Within DFT-PBEsol, orthorhombic TiTaN₂O (#69) is found to have a net spin moment of 0.18 μB/atom.